Calculated properties

Crystal	Space group	Functional	Formation enthalpy [eV/atom]
CsTaSe3	P63mc	r2SCAN	-1.2